Computed values

CsNa2Cl3·2H2O [C2/c, No. 15]
functional: HSE
calculated minimum direct energy gap: 6.30 eV
calculated E_g^SOC: 6.29 eV